[HSE06 with spin–orbit coupling] GaN/Ga₀.₁₂₅Al₀.₈₇₅N, pseudomorphic on GaN(0001): electron barrier from the first layer into the second = 1.111 eV, calculated first layer's gap = 3.223 eV, calculated second layer's gap = 4.799 eV
[r2SCAN+rVV10] Sn(100) on Zr-ended Zr2SnC(0001) (211 MAX structure): work of separation = 3.13 J/m², work of adhesion (at most twice the metal's surface energy) = 1.19 J/m², contact angle = 0 degrees, spacing = 2.54 Å
[r2SCAN+rVV10] cubic RuAl (110)/cubic Sr₃SnO (110): work of separation = 1.32 J/m², shortest distance across = 2.63 Å, contact potential = 2.97 eV
[r2SCAN+rVV10 with HSE06 band edges] film of tetragonal SrO₂ (001) on cubic CuCl (100): valence offset (film less substrate) = -0.55 eV, conduction offset (film less substrate) = 1.79 eV